Simulation summary

We ran r2SCAN+rVV10 on InGaAs$_2$(112) (P$\bar{4}$m2) [zincblende (110)] with an AuSn(10$\bar{1}$0) (P6$_3$/mmc) overlayer and found that its shortest distance across the interface is 2.55 angstrom and its interface dipole is -0.23 eV.
When AlNbO$_4$(001) (C2/m) with a NiAl(111) (Pm$\bar{3}$m) overlayer is calculated with r2SCAN+rVV10, the shortest distance across the interface is 1.87 angstrom and the interface dipole is 0.75 eV.